Calculated properties

* Cu6AuSn (P-6m2): HSE06 hybrid DFT average volume per atom 14 A^3/atom
* Ba2Pt4Ga3Sb (No. 21), Ag_{Pt} (site 1 of 3), 1 in 12: r²SCAN+SOC DOS within ~0.4 eV of E_F 0.395 states/eV per atom
* CoAg (No. 156), (11-20) surface, 8.1 Å film: HSE06 hybrid DFT (remark: doubtful: the cells may be in different spin or electronic states, so their differences needn't come from the stated change) E_vac − E_F 4.0 eV
* BaPt2Zn4, (100)-oriented slab, about 8 Å thick (on the ordered crystal's own axes): DFT (PBEsol) DOS within ~0.2 eV of E_F 0.380 states/eV per atom
* K2FeO6I (No. 225), neutral V_{O}, 40-atom cell: HSE06 hybrid DFT (remark: not the ground state) calculated largest energy gap near the Fermi level 1.117 eV, calculated HOMO-LUMO gap 1.117 eV, total spin moment m_s of the cell 20 μB, highest spin magnetic moment among all atomic sites 4.228 μB
* Na3LuCl6 (R3), neutral Cl vacancy (site 1 of 2), 30-atom cell: HSE06 hybrid DFT calculated largest energy gap near the Fermi level 4.403 eV, calculated HOMO-LUMO gap 1.060 eV, total spin moment m_s of the cell 1 μB, highest spin magnetic moment among all atomic sites 0.111 μB
* SrCaAl4Po8 (No. 89): TASK effective mass of electrons 0.29 m₀
* Ge2Bi2STe4 (No. 160), neutral V_{Te} (next to 3 Ge), 36-atom cell, from the pure elements: HSE06 hybrid DFT (remark: doubtful: it includes the strain energy of another functional's geometry) ΔE_f 2.5 eV
* K2CdSnS4 (No. 5): r²SCAN+D3(BJ) average volume per atom 28 A^3/atom
* SrLaAgSTe2 (No. 63), (0 1 0) surface, 21.6 Å film: r2SCAN meta-GGA surface energy per unit area 0.5 J/m2
* L21 ZrPd2In, (1 1 0) surface, 9.2 Å film: WC calculated E_g 0.0 eV; vs measured: bulk ZrPd2In (Heusler, Fm-3m): band gap = 0 eV (a metal, no gap)
* In4Ga4As5Sb3 (No. 38): DFT (PBEsol) compression modulus 55 GPa
* SrYAgSSe2 (No. 63): DFT (PBEsol) E_form -1.6 eV per atom
* Rb3Mn2Br7 (No. 139), neutral V_{Mn}, 24-atom cell: PBEsol+DMFT (remark: not the ground state) largest long-lived d-shell local moment in the paramagnetic state 4.587 μB, max. d-shell μ_inst 4.639 μB
* Pd5Au (C2/m), (010) surface, 8.3 Å film: HSE12s calculated E_g 0.0 eV
* Rb5Cl4I (No. 139): DFT (PBEsol) average volume per atom 38 A^3/atom
* BaFe2H6 (No. 191), (10-11) surface, 9.2 Å film: PBEsol+DMFT calculated E_g 0.0 eV
* Co5Pd2Ni (No. 160): MS-B86bl DOS within ~0.4 eV of E_F 0.951 states/eV per atom, spin polarisation near the Fermi level -65.54 %, highest spin magnetic moment among all atomic sites 1.903 μB
* TiSnS3Se (No. 6), two-dimensional structure, 2 layers: HISS (remark: doubtful: the step to a band edge, which was taken from another method's bands, may not hold here) ionization potential (IP) 6.8 eV
* Pd12Zn3Bi (No. 123): N12 DOS within ~0.4 eV of E_F 0.772 states/eV per atom
* ZrMo2SiC4 (No. 156): DFT (PBEsol) average volume per atom 13 A^3/atom
* ScPd7Ge2, (100)-oriented slab, about 8 Å thick (on the ordered crystal's own axes): HSE06 hybrid DFT DOS within ~0.2 eV of E_F 0.282 states/eV per atom
* BiSb5SeTe8 (Cm), sheet, 1 layer: HSEsol calculated E_g 1.0 eV
* K2CdTiO4 (No. 82), vanadium incorporated on the Ti sublattice, 1 in 4: r2SCAN meta-GGA cell parameter a 5.931 Å, c-axis length 7.899 Å, average of the 4 shortest interatomic distances from the doping site 1.795 Å, relative change in volume per atom -0.361 %